Compound & Symmetry & System & Method & Remark & Result \\
\hline
La1 O8 Ta2 Y1 & P2, no. 3 & - & GGA-PBEsol & - & energy of mixing ΔE_mix (reference states: YTaO4 and LaTaO4, both in space group P2/c) 12.31 meV atom⁻¹; hole effective mass (harmonic mean over directions) 2.086 m0 \\
Hg4ZnCdTe6 & C2 & - & GGA-PBEsol & - & ΔEf -0.16 eV atom⁻¹ \\
S1 Se1 Sn1 & - & two-dimensional (2D) nanosheet & GGA-PBE & doubtful & E_vac − E_VBM 6.24 eV \\
LiBiCl6 & R-3 & Zn substituting for Li, 1 in 4 & GGA-PBEsol & doubtful: the moment doesn't fit the electron count, so bands are partly filled on this k-mesh & net magnetic moment of the simulation cell (spin only) 0.868 μ_B; maximum spin magnetic moment on a single atom 0.040 μ_B \\
indium metal & - & (111)-oriented film, around 9 Å in thickness & GGA-PBE & doubtful & average DOS within approximately ±0.2 eV of the Fermi level 0.376 states/eV per atom \\
MgTiO3 & - & (0001) film, about 9 Å thick, with Ge for the outermost Ti & GGA-PBE & - & ⟨dNN⟩ 1.843 Å; out-of-plane distance between the outermost atoms 7.153 Å; nearest-neighbour separation between a substitutional atom and the host film 1.707 Å \\
Ba2 Nb1 S6 Ti1 (10-10) & P-3m1, no. 164 & 17.5 Å slab & GGA-PBEsol & - & ⟨dNN⟩ 2.568 Å; distance between the top and bottom atomic planes of the slab 15.69 Å; minimum interatomic distance 2.360 Å \\
Co1 Fe2 Ni1 & P4/mmm, no. 123 & - & EAM (force field) & - & elastic stiffness c44 116.1 GPa \\
GaCCl & P-3m1 & neutral Cl-on-C antisite, 24-atom cell, from the pure elements & PET-MAD-S 1.6 (machine-learned potential) & doubtful: it includes the strain energy of another functional's geometry & defect formation enthalpy ΔHf 0.95 eV \\
copper gallium disulfide & R-3m, no. 166 & Sn_Ga defect, 1 of 7 replaced & r²SCAN & - & substitution energy 0.48 eV \\
Li4ZrO4 & Cmcm & N substituting for O (site 1 of 2), 12.5% N & HSE06@PBE & - & computed maximum gap around the Fermi energy 2.539 eV; computed occupied-unoccupied gap 2.230 eV; net magnetic moment of the simulation cell (spin only) 1 μ_B; maximum spin magnetic moment on a single atom 0.273 μ_B \\
Mo1 O5 W1 (010) & Amm2, no. 38 & 3.7 Å slab & GGA-PBEsol & - & average DOS within approximately ±0.2 eV of the Fermi level 0.345 states/eV per atom \\
Pt1 S2 Se2 Sn1 & C2/m, no. 12 & two-dimensional (2D) nanosheet, 1-layer-thick film & HSE06@PBE & - & E_vac − E_VBM 5.94 eV \\
ordered Sn0.5Ge0.5Te0.5Se0.5 & - & two-dimensional (2D) nanosheet & GGA-PBEsol & - & mixing energy relative to isostructural SnGeSe2 and SnGeTe2 sheets 12.51 meV atom⁻¹ \\
Cs4TlIn3I8 & P-3m1 & - & GGA-PBE & - & hole effective mass (harmonic mean over directions) 1.553 m0; energy of mixing ΔE_mix (reference states: CsTlI2 and CsInI2, both in space group P-3m1) 0.055 meV atom⁻¹; modulus of rigidity (Hill average) 4.32 GPa; Young's modulus (Voigt–Reuss–Hill average) 11.59 GPa; elastic stiffness c11 15.22 GPa; elastic stiffness c12 10.47 GPa \\
cobalt monoaluminide & - & (001)-oriented film, approximately 12 Å thick, indexed in the ordered unit cell, with Ag on the outermost Al sites & optB86b-vdW & - & work function 4.73 eV \\
Sc5InN6 & C2/m & (100) surface, 9.6 Å film & GGA-PBE & - & computed band-gap energy 0.62 eV \\
Pb1 Se1 Te1 Zn1 & R3m, no. 160 & - & PBE+D3(BJ) & - & a 4.269 Å; unit-cell edge length c 23.90 Å \\
δ-TiH2 & Fm-3m & (110) surface, 13.9 Å film & r²SCAN & - & surface energy σ 1.72 J m-2 \\
Ir1 Si4 Ti3 & Pmc21, no. 26 & neutral V_Ti defect (site 3 of 3), relative to the pure elements, supercell of 32 atoms & SevenNet-l3i5 (machine-learned potential) & - & defect formation enthalpy ΔHf 2.29 eV \\
Mg1 Mn1 Te2 & P3m1, no. 156 & neutral Mn_Mg defect (site 3 of 3), relative to the pure elements, supercell of 36 atoms & SevenNet-0 (machine-learned potential) & - & defect formation enthalpy ΔHf 1.59 eV \\
Al6 Ni1 Pt3 (11-20) & P3m1, no. 156 & 8.3 Å slab & PET-OMat-S (machine-learned potential) & - & surface energy σ 1.38 J m-2 \\
Ge5C & P3m1 & neutral H interstitial, 24-atom cell, C-rich & LDA & doubtful: it includes the strain energy of another functional's geometry & defect formation enthalpy ΔHf -0.72 eV \\
ordered Hf0.5Zr0.5S2 & C2/m, no. 12 & - & PBE+D3(BJ) & - & a 13.06 Å; unit-cell parameter b 3.620 Å; unit-cell edge length c 6.265 Å; volumetric mass density 5.085 g/cc; ⟨dNN⟩ 2.543 Å; β angle of the conventional unit cell 118.6 ° \\